DFT results

[GGA-PBEsol] MnPd4Cu4 (I4/mmm), (110)-oriented surface, 11.1 Å film: density of states within about 0.2 eV of the Fermi level = 0.461 states/eV per atom, spin polarisation near the Fermi level = 1.73 %, largest spin moment on one atom = 3.654 μB
[HSE] Ge2Te3 (P-31m), 2D sheet, 2 layers (remark: doubtful): density of states within about 0.2 eV of the Fermi level = 0.304 states/eV per atom
[r²SCAN] D023 zirconium trialuminide, (100)-oriented surface, 6.0 Å film: density of states within about 0.2 eV of the Fermi level = 0.638 states/eV per atom
[rev-vdW-DF2] HfTaS2Se2 (P2/m), 2D sheet, 2 layers: density of states within about 0.2 eV of the Fermi level = 0.360 states/eV per atom
[GGA-PBEsol] MnFeAl (P4/nmm), (100)-oriented surface, 11.2 Å film: density of states within about 0.2 eV of the Fermi level = 0.849 states/eV per atom, spin polarisation near the Fermi level = 9.59 %, largest spin moment on one atom = 3.186 μB
[r2SCAN+SOC] NbRu2RhAl2 (P4mm): density of states within about 0.2 eV of the Fermi level = 0.447 states/eV per atom
[GGA-PBEsol] Hf4NiGe4 (C2/m), (110)-oriented surface, 3.5 Å film: density of states within about 0.2 eV of the Fermi level = 0.943 states/eV per atom
[LDA] ScTiN (Pnma), (100)-oriented surface, 10.6 Å film (remark: doubtful: the cells may differ in a second way, such as a distortion that only some of them made, so their differences needn't come from the stated change): density of states within about 0.2 eV of the Fermi level = 0.884 states/eV per atom